{"compound": "TiVCl₆", "space_group": "C2/m", "system": "Mn_V, 1 out of 4", "method": "rVV10", "calculated gap between filled and empty levels [eV]": 0.083}
{"compound": "SrSiAs₂", "system": "film with its surfaces parallel to the (110) planes, ~10 Å thick, indexed on the ordered crystal's axes, outermost As replaced by Bi", "method": "LDA", "electron affinity [eV]": 3.7}
{"compound": "Pb₇S₂Se₂Te₃", "space_group": "C2/m", "method": "r2SCAN", "lattice constant a [Å]": 7.682, "lattice constant b [Å]": 4.435, "lattice constant c [Å]": 25.44}
{"compound": "Ti5VGa6", "space_group": "Immm", "system": "(001) surface, 5.8 Å film", "method": "HSE06", "calculated band gap [eV]": 0.0}
{"compound": "fergusonite LuNbO4", "space_group": "C2/c", "system": "Er substituting for Lu, 1 in 4", "method": "PBEsol", "remark": "doubtful", "calculated gap between filled and empty levels [eV]": 0.688}
{"compound": "CuSiO₃", "space_group": "Pmma", "system": "Se_Cu, 1 out of 8", "method": "PBEsol+SOC", "remark": "not the ground state", "net spin moment of the cell [μB]": 6.986, "largest spin moment on one atom [μB]": 0.645, "largest orbital moment on one atom, in size [μB]": 0.038}
{"compound": "Mg₃Ga(111) slab", "space_group": "Pm3̄m", "system": "film thickness 12.4 Å", "method": "optB86b-vdW", "work function [eV]": 3.9}
{"compound": "PtTeCl₂", "space_group": "P2₁/m", "system": "Bi_Pt, 1 out of 8", "method": "HSE06", "calculated widest gap near the Fermi level [eV]": 1.034, "calculated gap between filled and empty levels [eV]": 1.034, "net spin moment of the cell [μB]": 1, "largest spin moment on one atom [μB]": 0.520}